First-principles data

| crystal | case | functional | remark | U_eff (q = 0) [eV] |
|---|---|---|---|---|
| interstitial H close to the interfaces between SiO2 and both polar basal faces of 4H-SiC (model 3) | 2.4 Å into the amorphous SiO2 from interface 2, the C face, (000-1), of 4H-SiC against SiO2, bonded to 1 O at charge +1, bonded to 1 O at charge -1 | TASK | one site in one model; includes a wider rearrangement of the stack; its rebonding leaves an atom further out short of a bond; involves a charge that breaks a bond of the interface's own; the H stays a proton, with its electrons on the stack's own atoms; its depth differs with its charge; the same calculation in HSE06 missed its lab check | 1.95 |